Calculated properties

C₁₇H₁₅NO₄ [P1], at 4.5 GPa / HSE06+D3 / calculated E_g: 3.19 eV
Ag₂FeGeSe₄ [Pmn2₁] / r2SCAN (remark: not the ground state) / largest local spin magnetic moment μ_spin: 3.399 μB
Br₆Rb₂Se [Fm3̄m], constrained to the Rb₂SeCl₆ lattice / r2SCAN (remark: doubtful) / hole effective mass m_h* harmonically averaged over directions: 0.858 m0
PbSn₂Te₄Zn [P4mm], at 8 GPa / MS-B86bl / electronic density of states near the Fermi level (within about 0.2 eV): 0.235 states/eV per atom
Hf₃O₁₈Y₄Zr₃ [Cm] / BEEF-vdW (remark: doubtful) / m_e*: 1.07 m0
S₂Se₄TaTe₂W₃ [P3m1], 8% unlike-species pairs, P3m1 ordering / HSE06+D3(BJ) (remark: doubtful: it includes the strain energy of another functional's geometry) / ΔE relative to the P3m1 ordered structure (0% unlike pairs): -1.872 meV atom⁻¹
LiNdSe₂ [R3̄m] / SevenNet-0 (machine-learned potential) (remark: without LO-TO splitting) / top zone-centre optical mode: 213 cm⁻¹
Pb₄SSeTe₂ [Imma], [010]–[001] shear strain: +3% / r2SCAN / hole effective mass m_h* harmonically averaged over directions: 0.134 m0 / strain energy: 1.501 meV atom⁻¹ / shearing stress: 0.511 GPa